monoclinic hafnium oxide, complex formed by a F substitutional on O and a Ca substitutional on Hf, charge 0, spin 1/2, on the O site with 3 Hf at a mean 2.08 Å, about C1 symmetry, nucleus: Hf with 7 O at 2.04 to 2.26 Å, 4.01 Å from the atom with the most spin / HSE06 (remark: this charge is never the stable one; the isotropic part lacks core polarization) / principal ¹⁷⁷Hf hyperfine value (smallest in size): 5.03 MHz / principal ¹⁷⁷Hf hyperfine value (middle in size): 5.12 MHz / principal ¹⁷⁷Hf hyperfine value (largest in size): 15.2 MHz